Calculated properties

We ran r2SCAN meta-GGA on a Zn atom (bonded to 4 O; 2.54 Å from the defect) at an O vacancy holding two H (charge +2; as one H on metal and a hydroxyl; the missing O was bonded to 2 In and 2 Ga; nearest metals Ga at 1.8 Å, Ga at 2.2 Å, In at 2.4 Å, In at 2.5 Å and Zn at 3.5 Å) in amorphous In-Ga-Zn oxide (In:Ga:Zn = 4:2:3) (remark: not checked against measurements; a learned potential made the glass; without the cell's charged background, about 0.2 eV higher per unit of positive charge; with the core hole its sign may differ) and found that its Zn 1s BE shift (initial state only) vs. mean Zn BE of the defect-free film is 0.47 eV and its initial-state Zn 1s core-level binding energy shift relative to the same atom in the defect-free structure is 0.52 eV.
When SiH/Mo(321) (surface cell area 1.11 nm²) is calculated with optB88-vdW//rev-vdW-DF2, the E_f per adsorbate at 11.7 nm⁻² (average, referenced to SiH₄(g) and H₂(g)) is -1.20 eV and the E_f per adsorbate at 12.6 nm⁻² (average, referenced to SiH₄(g) and H₂(g)) is -1.11 eV.
We ran HSE06-D3(BJ)//r²SCAN+rVV10 with a CCSD(T) cluster correction on the etch step H2O2(g) → H2O (near the surface, with no covalent bond to it) + O (on its neighbour Si and the site's own Si), with the surface's Si-Si (the named bond) parted (the first reaction of H2O2 near the Si-Si back bond of (*Si)SiF3; once the site has reacted with 2 HF) on Si(100)-(2×1), with one H on each dimer atom (1.18 nm² cell) (remark: r2SCAN+rVV10 missed its lab check on barriers; another bond may react more easily) and found that its intrinsic activation energy (relative to the adsorbed reactant) is 0.92 eV, its transition-state energy relative to the separated reactants is 0.62 eV, its reverse barrier is 6.49 eV and its maximum energy climb along the reaction path, from any state to a later one is 0.92 eV.
We ran LDA on r²SCAN+rVV10 geometries on lanthanum substituting for zinc at the 180-degree domain wall on (213̄0) in wurtzite ZnO (IDB* model, kink interval 2½ cells, step mechanism: kink motion, charge: +1, wall area per defect: 89 Å²) (remark: not checked against measurements) and found that its domain-wall propagation barrier in the absence of the defect, at equal wall area is 0.524 eV.
When a single Zn adatom on bare GaN(10-10) is calculated with transition-state theory on HSE06//r²SCAN+rVV10 with r²SCAN+rVV10's prefactor (remark: the same calculation in r2SCAN+rVV10 missed its lab check on barriers), the hopping rate per path in the easiest direction at 25 °C is 460 s⁻¹, the hopping rate per path in the easiest direction at 100 °C is 58000 s⁻¹, the hopping rate per path in the easiest direction at 250 °C is 1.4e+07 s⁻¹ and the hopping rate per path in the easiest direction at 400 °C is 3.1e+08 s⁻¹.
We ran ωB97M-V//r²SCAN+rVV10 on the etch step *Ti + *OH + HCl(g) + H2O(g) → *Ti-Cl + H2O(g) + H2O(g) (HCl turning OH into H2O, with H2O as the proton's relay) on hydroxylated anatase TiO2(001), with 4.7 terminal OH per nm² (1.28 nm² cell) (remark: not checked against measurements; a barrierless path may exist; a higher saddle may lie on the way; the saddle covers only a later part of the step) and found that its energy barrier from the start of the reaction path is 0.15 eV, its transition-state energy relative to the separated reactants is -0.74 eV and its Ea,overall (largest rise from any state to a later one, incl. desorption) is 1.39 eV.
We ran HISS + transition-state theory with a kT/h prefactor on O vacancy in the vicinity of the a-In₂O₃/a-HfO₂ interface (2.0 Å into the amorphous HfO2 from interface 1, total charge 0, reaction: the O vacancy + H2 → 2 H on its cations) (remark: one path at one site in one model; the H2 is bound to the site; more than one step, with one saddle converged; not checked against measurements) and found that its zero-point-corrected log10 of the reverse reaction rate in s⁻¹ at 125 °C is -5.0 and its zero-point-corrected log10 of the reverse reaction rate in s⁻¹ at 400 °C is 2.6.
When layered hexagonal (held flat) AlN with Y on 25% of the cation sites, with the dopants filling whole columns along c (stress-free, Al36Y12N48 cell) is calculated with r2SCAN meta-GGA (remark: not checked against measurements), the E − Ewz is 316.9 meV per formula unit.